Calculated properties

transition-state theory on HSE06-D3(BJ)//r2SCAN+rVV10 gives bis(acetylacetonato)dicarbonylruthenium adsorbed on OH-terminated amorphous SiO<sub>2</sub> (4.1 OH nm⁻²) (1.45 nm² cell, gas at 10 Pa) (remark: not checked against measurements; one patch of a glass that a learned potential made; the slab has a lower form) a log10 of the equilibrium fractional coverage by the intact molecule, ignoring reactions (250 °C) of -4.0.